DFT results

formula, space group, system, functional, remark, result
cubic AlOs, Pm-3m, "sodium impurity atoms dissolved, rich limits set by the pure elements or spontaneous vacancies, ignoring other compounds", optB86b-vdW on r2SCAN geometries, the same calculation in r2SCAN missed its lab check; this route is in doubt, "equilibrium activation energy of diffusion by Os vacancies, from its most stable site (Os-rich) 3.86 eV; equilibrium activation energy of diffusion by Al vacancies, from its most stable site (Os-rich) 6.63 eV; equilibrium activation energy of diffusion by Os vacancies, from its most stable site (Al-rich) 3.12 eV; equilibrium activation energy of diffusion by Al vacancies, from its most stable site (Al-rich) 8.84 eV"
F dopant at the O site of amorphous In-Ga-O with cation ratio In:Ga = 1:5, -, "at an O site originally bonded to Ga at 1.85 Å, Ga at 1.90 Å, Ga at 1.91 Å", DD-PBE0, a learned potential made the glass; not checked against measurements; one site in one model, "Fermi level, counted upwards from the conduction band minimum, at which the ion takes two electrons and parts into a neutral O vacancy and a distant ion (charge +1) -0.22 eV"
GaN(10-10) surface with one terminal Ga-F bond per top-layer Ga and one terminal N-H bond per top-layer N, -, "etch step *GaF + *N + HF(g) + HF(g) → *GaF-F + *N-H + HF(g) (HF splitting its H-F bond over GaF and N, with a second HF as the proton's relay), 0.99 nm² cell", RPBE//r2SCAN+rVV10, not checked against measurements; a higher saddle may lie on the way; a lower path may exist; the molecule first splits at other atoms; the saddle covers only a later part of the step; the saddle covers only part of the step, reverse barrier (from the adsorbed products) 1.16 eV
pristine Ti(0001), -, "ordered monolayer of the carboxylic acid C9H18O2 (R-COOH → RCOO* + ½ H2, R = octyl), 3.85 molecules per nm², 2 per cell", r2SCAN+rVV10 on rev-vdW-DF2 geometries, not checked against measurements; r2SCAN+rVV10's magnetism here may be an artefact, work function of the uncoated surface 4.62 eV
Si, -, "pair made of a substitutional Au dopant and a substitutional Ga dopant, charge 0, spin 1, about C3v symmetry, nucleus: Si with 4 Si at 2.34 to 2.36 Å, 3.91 Å from the atom with the most spin, mean of 6 alike", HSE06, the ground state is unsure; the isotropic part lacks core polarization, isotropic ²⁹Si hyperfine coupling a -3.99 MHz; axial ²⁹Si hyperfine coupling b (A∥ = a + 2b) -1.98 MHz
short-circuited NiAl(001)/Ga0.67Sc0.33N(0001)/NiAl(001) capacitor with a wurtzite film and Ni-terminated electrodes, -, "8 cation planes thick, ordered alloy with zigzag chains of the rarer cation, CsCl-type NiAl strained to fit the film, abrupt single-domain model", RPBE on r2SCAN+rVV10 geometries, not checked against measurements, out-of-plane electric field in the film (negative if it opposes the polarization) -2.2 MV/cm
"GaAs (110) surface, bare before adsorption, with 0.7 × 10¹⁴ O atoms/cm² adsorbed", -, "reaction O(g) → O(surface), 1.35 nm² cell", r2SCAN+rVV10, "this method missed its lab check on metals; a rebuilt layer, which a real surface needn't reach", mean reaction energy (from zero up to this coverage) -4.56 eV
sapphire (Al2O3), -, "Ta in an interstitial position, charge +2, spin 1/2, about Ci symmetry, nucleus: Al with 6 O at 1.82 to 2.02 Å, 3.71 Å from the atom with the most spin, mean of 4 alike", HSE06, this charge is never the stable one; the isotropic part lacks core polarization, principal ²⁷Al hyperfine value (smallest in size) 8.55 MHz; principal ²⁷Al hyperfine value (middle in size) 8.61 MHz; principal ²⁷Al hyperfine value (largest in size) 10.9 MHz
"aqueous conversion of [V(C2H5NO2)(OH)(H2O)4]²⁺ (octahedral, triplet, ligand bound by 1 carboxyl O, protonated at amine N) to [V(C2H5NO2)(OH)(H2O)3]²⁺ (octahedral, triplet, ligand bound by 2 carboxyl O, protonated at amine N)", -, "balanced by liquid water; ligand, in any protonation state: glycinate", r2SCAN-D4/SMD//B3LYP-D4 with no outer waters, not checked against measurements, standard Gibbs energy change at 25 °C 13.5 kJ/mol
a-ZrO2/a-Al2O3 stack, -, O atom (bonded to 3 Al at 1.78 to 1.95 Å; 2.8 Å from the defect's centre; 2.8 Å into the amorphous Al2O3 from the interface) at an O vacancy (charge 0; 4.2 Å into the amorphous Al2O3 from the interface) in a stack, HSE06, one small model of the interface, intrinsic-atomic-orbital (IAO) charge of O (ground state) -0.88 e
monoclinic ZrO2, P21/c, "F on O's site next to F on O's site, charge +1, spin 1/2, on the O site with 3 Zr at a mean 2.09 Å and the O site with 3 Zr at a mean 2.09 Å, about C1 symmetry, nucleus: Zr with 5 O at 2.11 to 2.20 Å and 2 F at 2.21 Å, with the most spin", PBEsol on HSE06 geometries, -, net spin on the atom (in its Voronoi cell) 0.313 electrons
amorphous InGaZnO_x (In/Ga/Zn molar ratio 1/2/1), -, "In atom (bonded to 6 O at 2.12 to 2.30 Å), defect-free, quenched sample 6", r2SCAN with semicore states, "such values missed their lab check, which had only other elements; a learned potential made the glass; the sign means little, as η is near 1", quadrupole coupling C_Q of ¹¹⁵In 212 MHz
tetragonal rutile SnO2, -, "Sn-site Sc, charge +1, spin 1, about C2v symmetry, nucleus: Sn with 6 O at 2.04 to 2.09 Å, 4.81 Å from the atom with the most spin, mean of 4 alike", HSE06, the isotropic part lacks core polarization, principal ¹¹⁹Sn hyperfine value (smallest in size) 7.37 MHz; principal ¹¹⁹Sn hyperfine value (middle in size) 8.50 MHz; principal ¹¹⁹Sn hyperfine value (largest in size) 8.61 MHz
AlN, -, "pair made of N-site C and an Al-site vacancy, net spin 1 μB at charge +3 and 0 μB at charge +2", r2SCAN, it has rearranged away from the named sites; the same atoms are lower as another defect; an unsure charge correction, mass-weighted displacement ΔQ between the charge states (+3/+2) 2.03 amu^½ Å; largest displacement of an atom between the charge states (+3/+2) 0.28 Å
"indium zinc oxide (amorphous, 1 In per 3 Zn)", -, "O atom (bonded to 2 In and 2 Zn; to 1 In and 2 Zn without the defect; 3.68 Å from the defect) at an O vacancy (charge +2; the missing O was bonded to 4 Zn; nearest metals Zn at 1.5 Å, Zn at 1.9 Å, Zn at 2.8 Å, Zn at 2.9 Å and Zn at 3.0 Å)", HSE06 on r2SCAN geometries, such values missed their lab check; a learned potential made the glass; includes a lasting rearrangement of the glass, quadrupole coupling C_Q of ¹⁷O -1.41 MHz
bare Rh(111), -, "Cl atom (in Cl3W; bonded to W, and to 2 Rh of the surface) of the adsorbed product of the step WCl4* → WCl3* + Cl* (earlier: WCl5 dissociates at its bond to Cl), coverage 1.01 per nm²", PBEsol ΔSCF on r2SCAN+rVV10 geometries, "its lab check passed, but had no case like this; the product may have lower forms", "core-level Cl 2p3/2 binding energy (from the Fermi level, calibrated to one measured line) 198.95 eV"
"hydroxylated α-cristobalite SiO2(101) (single silanols, 4.9 OH/nm²)", -, "surface O atom (bonded to Si, and to Si of the adsorbate; 0.1 Å above the adsorbate-free surface's top heavy atom) beside the adsorbed product of the step O-SiMe2(NMe2)* + O3 → O-SiMe(NMe2)(OOOMe)* (earlier: SiMe2(NMe2)2 binds at O-H and loses NMe2 as HNMe2), coverage 0.61 per nm²", r2SCAN+rVV10, the product may have lower forms, bond length O-Si 1.61 Å; bond length O-Si (to the adsorbate) 1.63 Å
gas-phase reaction SiHCl2CH3 + HCl → SiHCl3 + CH4, -, -, transition-state theory with Eckart tunneling on PW6B95-D3(BJ)//ωB97X-D3(BJ), the same calculation in ωB97M-V missed its lab check on rates, "log10 of the rate constant in cm³ molecule⁻¹ s⁻¹ (100 °C, high-pressure limit) -38.6; log10 of the rate constant in cm³ molecule⁻¹ s⁻¹ (200 °C, high-pressure limit) -33.2; log10 of the rate constant in cm³ molecule⁻¹ s⁻¹ (300 °C, high-pressure limit) -29.7; log10 of the rate constant in cm³ molecule⁻¹ s⁻¹ (400 °C, high-pressure limit) -27.3"
amorphous silicon oxycarbide with 9% C and no H (modelled as Si42C10O64), -, "reaction Si-C + HBr → Si-Br + H-C of one molecule with one Si-C bond, at the bond with the lowest transition state found", PBE0-D3(BJ) on r2SCAN+rVV10 geometries, "barely checked against measurements; the glass is a bond-switching model; probably about 0.2 eV too low, to judge by coupled cluster on molecules; the molecule may have easier ways to react", activation barrier (from the molecule's lowest state beside the bond) 1.39 eV
alpha-Bi2Se3, -, Bi-site Pd, HSE06, this method missed its lab check, highest stable charge 1 e; lowest stable charge -1 e
amorphous InGaZnO_x (In/Ga/Zn molar ratio 1/4/1), -, "O atom (bonded to 1 In, 1 Ga and 1 Zn; 3.13 Å from the defect) at an O vacancy holding two H (charge +2; as one H on metal and a hydroxyl; the missing O was bonded to 1 In, 1 Ga and 1 Zn; nearest metals Ga at 2.1 Å, Zn at 2.2 Å, In at 2.7 Å, Ga at 2.8 Å and Zn at 3.1 Å)", r2SCAN, "not checked against measurements; a learned potential made the glass; without the cell's charged background, about 0.2 eV higher per unit of positive charge; with the core hole its sign may differ", initial-state O 1s binding-energy shift (relative to its element's mean in the defect-free film) -0.20 eV; initial-state O 1s binding-energy shift (relative to the same atom without the defect) 0.34 eV
the gas-phase ligand exchange MnCp2 + AlCl3 → MnCpCl + AlCpCl2, -, -, ωB97X-D3(BJ), a ground state's spin is unsure, Mn-C distance (reacting bond in the first reactant) 2.39 Å; Mn-C Mayer bond order (reacting bond in the first reactant) 1.41; Hirshfeld charge on the Mn in the first reactant 0.37 e
hexagonal Hf, P6_3/mmc, "Li diffusing by the vacancy mechanism, on Hf's site, paired with a vacancy of Hf", RPBE on r2SCAN geometries, the same calculation in r2SCAN missed its lab check on differences between solutes, activation energy of diffusion with equilibrium vacancies 3.10 eV; activation energy of diffusion at a fixed vacancy concentration 0.86 eV
aqueous cleavage of the Si-O bond of Si(CH3)2-O in the ring Si(CH3)2O(SiH2O)3 (a cluster model of a low-k organosilicate) by acid hydrolysis with H3O⁺, -, "3 further explicit waters, etchant at 1 mol/L, associative path", ωB97M-V/C-PCM//B3LYP-D4, "this method missed its lab check; a structure keeps a stray imaginary mode; probably too high, as the hydronium must stay beside the bond", "Gibbs energy of the intermediate relative to the separated reactants (adduct, 25 °C) 102.6 kJ/mol"